compound	system	theory	remark	total electron ionization cross section at 10 eV [Å²]	total electron ionization cross section at 12 eV [Å²]	total electron ionization cross section at 15 eV [Å²]	total electron ionization cross section at 20 eV [Å²]	total electron ionization cross section at 30 eV [Å²]	total electron ionization cross section at 50 eV [Å²]
gaseous SiMeF2	name: difluoro(methyl)silicon	binary-encounter-Bethe (BEB) theory on G0W0 levels//ωB97X-D3(BJ)	not checked against measurements	0.0636	0.233	0.548	1.97	4.53	6.94
gaseous Sn(vinyl)4	name: tetravinyltin	binary-encounter-Bethe (BEB) theory on G0W0 levels//ωB97X-D3(BJ)	not checked against measurements	0.0711	1.71	4.78	10.5	18.7	24.6